DFT results

crystal & case & functional & N vibrational frequency (lowest of three modes, frozen lattice) [cm⁻¹] & middle of the three vibrational frequencies of N (host atoms fixed) [cm⁻¹] & highest of the three vibrational frequencies of N (host atoms fixed) [cm⁻¹] \\
\hline
subsurface interstitial N under the Al/Ni-terminated NiAl(110) surface & the most weakly bound atom of an adsorbed layer of 5.7 N atoms/nm² (4 per cell), with the others left on the surface, most stable site up to 2.15 Å deep & rev-vdW-DF2 & 374 & 525 & 636 \\